Simulation summary

orthorhombic beryllium zinc sulfide BeZn₂S₃ (Imm2, no. 44) (pressure: 6 GPa) was studied in r2SCAN, where its longest center-to-vertex distance in the Be coordination polyhedron equals 2.116 Å and its volumetric change equals -6.084 %.
orthorhombic BeHg₃S₂Se₂ (Fmm2, no. 42) (biaxially strained by +2% in the (001) plane) was studied in HSE06, where its longest center-to-vertex distance in the Be coordination polyhedron equals 2.293 Å and its lattice strain Δd/d0 of the (001) planes equals -2.606 %.
Within r2SCAN, orthorhombic barium calcium beryllium antimonide BaCaBeSb₂ (Cmc2₁, no. 36) (pressure: 2 GPa) is found to have a longest center-to-vertex distance in the Be coordination polyhedron of 2.671 Å and a volumetric change of -4.431 %.